At the optB88-vdW//r2SCAN+rVV10 level, the reaction Hf(OtBu)4 → Hf(OtBu)3* + OtBu* (Hf(OtBu)4 = tetrakis(tert-butoxo)hafnium) at a full inhibitor layer of (dimethylamino)trimethylsilane (bound by SiMe3(NMe2) → SiC5H14N* + ½ H2; 1.9 per nm²), less one molecule per cell, on pristine Ru(0001) (A = 1.57 nm² per cell) (remark: not checked against measurements) shows an E(adsorbed products) − E(separated reactants) of -0.32 eV.
At the RPBE//rev-vdW-DF2 level, Al(CH3)2* + ScBr3* -> Al(CH3)2Br* + ScBr2* on Al/Sc-terminated Al3Sc (111) (remark: this method puts whole depositions too far uphill) shows a reaction energy at infinite separation of the adsorbed species of 0.82 eV.
At the r2SCAN+rVV10//rev-vdW-DF2 level, splitting of CHCHCH* into C2H2* + CH* on the mixed nickel/silicon-terminated NiSi(111) surface (remark: not checked against measurements) shows a reaction energy at infinite separation of the adsorbed species of 0.06 eV.
According to RPBE//rev-vdW-DF2, the reaction Ir(cod)(Cp)* + O* → Ir(cyclo[CCHCHCHCH])(cod)* + OH* on Ir(111) (cod: 1,5-cyclooctadiene) (remark: this method puts whole depositions too far uphill) has a reaction energy at infinite separation of the adsorbed species of -1.64 eV.
At the r2SCAN+rVV10//rev-vdW-DF2 level, the step HI* + Br* → HBr* + I* on Mo(110) with a preadsorbed Br coverage of 6.2 nm⁻² (in-plane cell area 1.12 nm²) (remark: not checked against measurements) shows a reaction energy at infinite separation of the adsorbed species of 0.01 eV.
According to ωB97M-V//r2SCAN+rVV10, the etch step (*Si)SiCl3 + Cl2(g) → *SiCl + SiCl4(g) (Cl2 breaking the last Si-Si back bond; once the site has reacted with 2 Cl2; Ge in place of one of the site's Si neighbours) on Si(100)-(2×1) slab fully Cl-capped at the dimers, one Cl per dimer atom (surface area of 1.18 nm² per cell) (remark: not checked against measurements; includes the strain of a crowded layer) has an overall reaction energy, separated reactants to separated products of -4.28 eV.
At the r2SCAN+rVV10//rev-vdW-DF2 level, the reaction Cu(hfac)(vtms)* + H* → Cu(vtms)* + Hhfac* on Al-terminated θ-CuAl2(001) (Hhfac: hexafluoroacetylacetone (enol), hfac: hexafluoroacetylacetonate, vtms: vinyltrimethylsilane, SiC5H12) (remark: this method puts whole depositions too far uphill) shows a reaction energy at infinite separation of the adsorbed species of -0.58 eV.
According to rev-vdW-DF2//r2SCAN+rVV10, the reaction HCOOH → O2CH* + H* (by O-H scission) on bare Cu(111) (0.88 nm² cell) (remark: not checked against measurements) has an E(adsorbed products) − E(separated reactants) of -0.73 eV.
According to rev-vdW-DF2//r2SCAN+rVV10, the reaction MoOCl4 → MoOCl2* + Cl* + Cl* (in which further bonds part too, opening one of the surface's Si-O bonds) on dried amorphous SiO2, with strained, exposed Si and 1.4 free OH per nm² (1.45 nm² cell) (remark: not checked against measurements; one patch of a glass that a learned potential made; other bonds change too; the slab has a lower form) has an E(adsorbed products) − E(separated reactants) of -3.34 eV.
At the r2SCAN+rVV10//rev-vdW-DF2 level, the reaction Mo((CH3)3CNH)((CH3)3CN)(NH)* → Mo((CH3)3CN)(NH)* + (CH3)3CNH* on Mo/N-terminated β-Mo2N(001) (remark: this method puts whole depositions too far uphill; the program warned about an electronic state) shows a reaction energy at infinite separation of the adsorbed species of -0.09 eV.
At the RPBE//rev-vdW-DF2 level, the reaction CH2NCH* → CH2N* + CH* on Mo/Si-terminated tetragonal MoSi2(110) (remark: not checked against measurements) shows a reaction energy at infinite separation of the adsorbed species of -1.28 eV.
At the optB88-vdW//r2SCAN+rVV10 level, the reaction Hf(NMe2)4 → Hf(NMe2)3* + NMe2* (Hf(NMe2)4 = tetrakis(dimethylamido)hafnium) at a full inhibitor layer of trimethylamine (bound by NMe3 → C3H8N* + ½ H2; 3.4 per nm²) on bare W(110) (1.48 nm² cell) (remark: not checked against measurements; the inhibitors move aside, over an unknown barrier) shows an E(adsorbed products) − E(separated reactants) of 1.89 eV.
At the rev-vdW-DF2 level, the reaction CH2CO* → CH2* + CO* on Ni-terminated δ-Ni2Si(100) (axes b < a < c) (remark: not checked against measurements) shows a reaction energy at infinite separation of the adsorbed species of -0.52 eV.
According to optB88-vdW//rev-vdW-DF2, the dissociation of adsorbed C2H4 into adsorbed CH2CH and H on Rh(211) (remark: not checked against measurements) has a reaction energy at infinite separation of the adsorbed species of 0.01 eV.
According to rev-vdW-DF2//r2SCAN+rVV10, the reaction PhSH → SPh* + H* (by S-H scission, on the surface's metal atoms; PhSH = benzenethiol) on bare (100) face of TiN (A = 1.16 nm² per cell) (remark: not checked against measurements) has an annealed-surface reaction energy, separated reactants to adsorbed products of -1.65 eV.
At the rev-vdW-DF2 level, the reaction of adsorbed Ru(CH3)F4 with adsorbed H to form adsorbed RuF4 and adsorbed CH4 on the Al-terminated (100) facet of RuAl (remark: this method puts whole depositions too far uphill) shows a reaction energy at infinite separation of the adsorbed species of -0.31 eV.